tetragonal MgFeGe in P4/nmm | Meep, on r²SCAN | WGP ER (λ = 365 nm): 31.1 dB | WGP transmittance at 365 nm: 65 %
orthorhombic Nd4CS2 in Cmmm | Meep, on r²SCAN | WGP ER (λ = 365 nm): 14.7 dB | WGP transmittance at 365 nm: 66 %
Mg2Si in Fm-3m | Meep, on r²SCAN+rVV10 with the gap of HSE06 | WGP ER (λ = 365 nm): 45.1 dB | WGP transmittance at 365 nm: 66 %
Sc5Sb4S in I4/mmm | Meep, on r²SCAN | WGP ER (λ = 365 nm): 26.7 dB | WGP transmittance at 365 nm: 65 %